Computed values

Compound; Symmetry; Functional; Result
Cs2RbLaBr6; P21/c; r2SCAN+rVV10; "abs(C_Q) for Rb 5.24 MHz; highest NQR transition frequency for Rb 2.62 MHz; V_zz(La) 1.78 ×10²¹ V/m²; η_Q(La) 0.15; abs(C_Q) for La 8.85 MHz; highest NQR transition frequency for La 1.89 MHz"
CaHfO3; P4/mbm; r²SCAN; "abs(C_Q) for Hf 292 MHz; highest NQR transition frequency for Hf 62.5 MHz"
monoclinic lithium strontium titanium fluoride LiSrTiF6; Cc; r2SCAN+U; "abs(C_Q) for Sr 24.2 MHz; highest NQR transition frequency for Sr 4.02 MHz; V_zz(Ti) 7.79 ×10²¹ V/m²; η_Q(Ti) 0.11; abs(C_Q) for Ti 46.5 MHz; highest NQR transition frequency for Ti 9.96 MHz"
monoclinic intermetallic MgInAl; C2/m; r²SCAN; "abs(C_Q) for In 81.4 MHz; highest NQR transition frequency for In 13.6 MHz; V_zz(Al) -0.63 ×10²¹ V/m²; η_Q(Al) 0.02; abs(C_Q) for Al 2.25 MHz; highest NQR transition frequency for Al 0.674 MHz"
rhombohedral intermetallic Mg12RuIn6; R-3; r²SCAN; "abs(C_Q) for In 138 MHz; highest NQR transition frequency for In 21.3 MHz"
ScZr2P2; P4/mbm; r²SCAN; "abs(C_Q) for Zr 24.3 MHz; highest NQR transition frequency for Zr 7.28 MHz; V_zz(P) 1.43 ×10²¹ V/m²; η_Q(P) 0.64"
tetragonal intermetallic Zr2MoZn; P4/mmm; r²SCAN; "abs(C_Q) for Mo 4.27 MHz; highest NQR transition frequency for Mo 1.28 MHz; V_zz(Zn) -1.68 ×10²¹ V/m²; η_Q(Zn) 0.00; abs(C_Q) for Zn 4.94 MHz; highest NQR transition frequency for Zn 1.48 MHz"
tetragonal intermetallic Zr2Ni2Ga; P4/mbm; r²SCAN; "abs(C_Q) for Ni 25.7 MHz; highest NQR transition frequency for Ni 12.9 MHz; V_zz(Ga) 6.34 ×10²¹ V/m²; η_Q(Ga) 0.00; abs(C_Q) for Ga 26.2 MHz; highest NQR transition frequency for Ga 13.1 MHz"
Sr2PdZnGa2; Ibam; r²SCAN; "abs(C_Q) for Pd 51.9 MHz; highest NQR transition frequency for Pd 14.5 MHz; V_zz(Zn) -0.88 ×10²¹ V/m²; η_Q(Zn) 0.36; abs(C_Q) for Zn 2.60 MHz; highest NQR transition frequency for Zn 0.763 MHz"
La2HfVN5; Cmc21; r²SCAN; "abs(C_Q) for V 6.04 MHz; highest NQR transition frequency for V 1.22 MHz"
monoclinic barium copper hafnium selenide Ba2Cu2HfSe5; C2/m; r2SCAN+rVV10; "abs(C_Q) for Cu 8.38 MHz; highest NQR transition frequency for Cu 4.19 MHz; V_zz(Hf) -18.1 ×10²¹ V/m²; η_Q(Hf) 0.39; abs(C_Q) for Hf 1472 MHz; highest NQR transition frequency for Hf 311 MHz"
orthorhombic Bi2ClF5; Immm; r²SCAN; "abs(C_Q) for Cl 17.6 MHz; highest NQR transition frequency for Cl 8.84 MHz"
Ru2HfSn; P4/mmm; r²SCAN; "abs(C_Q) for Hf 703 MHz; highest NQR transition frequency for Hf 151 MHz; V_zz(Sn) 8.53 ×10²¹ V/m²; η_Q(Sn) 0.00"
tetragonal gallium aluminum selenide GaAlSe2; I4/mcm; r²SCAN; "abs(C_Q) for Al 2.25 MHz; highest NQR transition frequency for Al 0.674 MHz; V_zz(Se) 6.34 ×10²¹ V/m²; η_Q(Se) 0.93"
tetragonal scandium nickel aluminum silicide Sc2Ni4AlSi3; P-4m2; r²SCAN; "abs(C_Q) for Al 4.50 MHz; highest NQR transition frequency for Al 1.35 MHz"
ScCoPt2; P4/mmm; r²SCAN; "abs(C_Q) for Co 22.1 MHz; highest NQR transition frequency for Co 4.73 MHz"